Calculated properties

* monoclinic Ca3Ga4Ge2 [#12]: DFT-r2SCAN bare plasma frequency ω_pl 2.97 eV, rms band velocity at the Fermi level 5.61 ×10⁵ m/s, figure of merit ρ_0λ 33.1 ×10⁻¹⁶ Ω m², lowest free-carrier plasma energy 2.59 eV, ω_p,max 3.17 eV, ρλ product along the best axis 28.0 ×10⁻¹⁶ Ω m²